Simulation summary

hydroxylated monoclinic-phase HfO2 (-111), OH site density 2.3 per nm² terminal plus 2.3 per nm² bridging, reaction (O)2Hf(NMe2)2* + H2O → (O)2Hf(NMe2)(OH)* + HNMe2 (co-reactant's ligand exchange; following O-H* + Hf(NMe2)4 → O-Hf(NMe2)3* + HNMe2 and then O-H* + O-Hf(NMe2)3* → (O)2Hf(NMe2)2* + HNMe2; the grafted Hf is bonded to four O of the surface), periodic surface cell, 1.31 nm²; transition-state theory on RPBE//r²SCAN+rVV10 (remark: r2SCAN+rVV10 missed its lab check on barriers; the barrier may be largely the molecule's release from another site; the products lie above the transition state); log10(k/s⁻¹) from the adsorbed state at 100 °C 7.4; log10(k/s⁻¹) from the adsorbed state at 200 °C 8.5; log10(k/s⁻¹) from the adsorbed state at 300 °C 9.3; log10(k/s⁻¹) from the adsorbed state at 400 °C 9.8
reaction NH* → H* + N* on N-terminated ε-TaN(10-11); rev-vdW-DF2 (remark: not checked against measurements); reaction energy for separately adsorbed reactants and products -0.04 eV
Ru(0001) (clean), band of the twist of NH2 bonded to N and Ru (mixed with the rock of NH2 bonded to N and Ru; one mode per cell) at the reacting site after the step N2H4 → NHNH2* + H* (N2H4 dissociates at a bond to H), supercell cross-section 1.0 nm²; r²SCAN+rVV10 (remark: such values missed their lab check in r2SCAN+rVV10; the product may have lower forms); harmonic frequency 1222 cm-1; harmonic wavenumber ν̃ of the deuterated analogue (D instead of H) 925 cm-1
TaH2Cp2 adsorbed on Si-terminated TaSi2(10-12); rev-vdW-DF2 (remark: this method missed its lab check); formation energy, ΔE_form, using solid Ta, CH4 gas and H2 gas as references 8.92 eV